{"compound": "monoclinic zirconium dioxide", "space_group": "No. 14", "system": "Ru_Zr defect, charge +2, spin 1, about C1 symmetry, nucleus: O with 1 Ru at 1.99 Å and 2 Zr at 2.12 to 2.13 Å, 1.99 Å from the atom with the most spin", "method": "DFT-HSE06", "remark": "the ground state is unsure", "PAW-sphere p spin population of the atom [electrons]": 0.025}
{"compound": "alpha-quartz SiO2", "space_group": "P3221", "system": "P on Si's site next to Sn on Si's site, charge 0, spin 1/2, about C1 symmetry, nucleus: O with 1 Si at 1.60 Å and 1 Sn at 2.02 Å, 2.02 Å from the atom with the most spin", "method": "DFT-HSE06", "PAW-sphere p spin population of the atom [electrons]": 0.153}